We ran HSE03 on the neutral iridium vacancy (VIr) in Hf2TaIr in P4/mmm (32-atom supercell) and found that its electronic density of states near the Fermi level (within about 0.4 eV) is 0.742 states/eV per atom.